An O atom (bonded to C, and to Al and Ru of the surface) of intact adsorbed HCHO on bare RuAl (110) substrate (at a coverage of 1.00/nm²) was studied in r2SCAN+rVV10, where its bond distance R(O–C) equals 1.37 angstrom, its O–Al bond length to the surface equals 1.89 angstrom, its O–Ru bond length to the surface equals 2.24 angstrom and its vertical distance above the highest heavy atom of the adsorbate-free surface equals 1.6 angstrom.
An O atom (in CH2O; bonded to C, and to Si of the surface) of reacted HCHO (turned into CH3O2 (with OH from the slab, on Si)) on α-cristobalite SiO2(101) with 4.9 single silanols per nm² (coverage 0.61 per nm²) was studied in r2SCAN+rVV10 (remark: other products may be lower), where its bond distance R(O–C) equals 1.41 angstrom, its O–Si bond length to the surface equals 1.61 angstrom and its vertical distance above the highest heavy atom of the adsorbate-free surface equals -0.3 angstrom.
An O atom (in C2H3O2; bonded to C, and to Zr of the surface) of reacted acetic acid (split into C2H3O2 (on Zr) and H (on O)) on hydroxylated monoclinic ZrO2(-111), with 4.5 bridging OH per nm² (coverage 0.75 per nm²) was studied in r2SCAN+rVV10 (remark: other products may be lower), where its bond distance R(O–C) equals 1.28 angstrom, its O–Zr bond length to the surface equals 2.18 angstrom and its vertical distance above the highest heavy atom of the adsorbate-free surface equals 0.5 angstrom.
An O atom (in CO; bonded to C) of reacted CO (inserted into a surface Si-Si bond) on (2×1)-reconstructed Si(100) surface with each dimer atom capped by one F (at a coverage of 0.85/nm²) was studied in r2SCAN+rVV10 (remark: other products may be lower), where its bond distance R(O–C) equals 1.21 angstrom and its vertical distance above the highest heavy atom of the adsorbate-free surface equals 0.8 angstrom.